Calculated properties

1. BiAs3O6 (P-1): r²SCAN cell volume per atom 16.2 Å^3/atom